Simulation summary

At the r2SCAN+rVV10//rev-vdW-DF2 level, the reaction Al(dmap)(CH3)* → Al(dmap)* + CH3* on Al-terminated NiAl(100) (dmap: 1-dimethylamino-2-propoxide) (remark: this method puts whole depositions too far uphill) shows a reaction energy for separately adsorbed reactants and products of -0.49 eV.

At the harmonic transition-state theory on r2SCAN+rVV10//rev-vdW-DF2 level, the reaction HfH(cyclo[CCHCHCHCH])* → Hf(cyclo[CCHCHCHCH])* + H* on Hf/N-terminated HfN(100) (remark: the same calculation in rev-vdW-DF2 missed its lab check on barriers) shows a log10 k_fwd (s⁻¹) at 200 °C of -1.1, a log10 k_fwd (s⁻¹) at 300 °C of 1.4, a log10 k_fwd (s⁻¹) at 400 °C of 3.2 and a log10(k_rev/s⁻¹) at 300 °C, per site at unit coverages of 8.3.

According to rev-vdW-DF2, Rh(acac)(CO)2 adsorbed on Rh(211) precovered with 5.6 CH3 per nm² (1.78 nm² cell, acac: acetylacetonate) has a total net Bader charge summed over the adsorbate atoms of -0.74 e, a work function change upon adsorption, ΔΦ of 0.11 eV and a top harmonic vibrational frequency of the adsorbed species of 3058 cm-1.

According to DD-PBE0 on HSE06 geometries, a Ni–Ga defect pair (Ni(i)–Ga(Si)) in diamond cubic Si (space group Fd-3m) (charge 0, spin 1/2, about Cs symmetry, nucleus: Ni with 5 Si at 2.31 to 2.36 Å and 1 Ga at 2.37 Å, part of the defect and with the most spin) (remark: transition-metal guests' couplings missed their lab check; much of the isotropic part may be the PAW potential's error; the orbital term is left out, and may be large) has an A_iso(⁶¹Ni) of 34.8 MHz.

According to GGA-PBEsol, B diffusion along the Σ5 (001) twist grain boundary in bcc Mo (remark: the same calculation in r2SCAN missed its lab check) has an activation energy Q for diffusion parallel to [310], incl. any defect formation of 1.81 eV, an activation energy Q for diffusion parallel to [-130], incl. any defect formation of 1.81 eV, an activation energy difference relative to bulk diffusion, along the easiest direction of 0.57 eV and a Q_gb − Q_v + E_seg (minimum over directions, E_seg < 0 for segregation) of -2.79 eV.

According to HISS, an O vacancy near the interface of orthorhombic Hf0.5Zr0.5O2(100) on amorphous Al2O3 (3.3 Å into the orthorhombic Hf0.5Zr0.5O2 from interface 1, at a site bonded to 1 Hf + 2 Zr, Fermi level at the VBM of orthorhombic Hf0.5Zr0.5O2, against O2 molecules) (remark: one site in one model; not checked against measurements) has a defect formation energy E_f for q = +2 of -2.60 eV, a defect formation energy E_f for q = +1 of 1.83 eV, a defect formation energy E_f for q = 0 of 6.79 eV, a defect formation energy E_f for q = -1 of 12.75 eV and a defect formation energy E_f for q = -2 of 18.67 eV.

According to ωB97M-V/SMD//B3LYP-D4, the cleavage of the Ge–O bond by H2O2 (O–O bond retained) in water for the Ge(OGeH3)(OH)2-OGeH3 cluster model of GeO2 (associative pathway, 3 additional explicit waters, etchant concentration 1 mol/L) (remark: this method missed its lab check) has a product-complex free energy at 25 °C, referenced to the free reactants of 34.7 kJ/mol.

At the GGA-PBEsol level, antipolar orthorhombic Pbca HfO2 with cation fractions of 3.12% scandium and 3.12% vanadium (σ = 0, single SQS configuration, Hf30ScVO64) (remark: not checked against measurements) shows an energy relative to the polar o-phase (Pca2_1) of -12.3 meV per formula unit.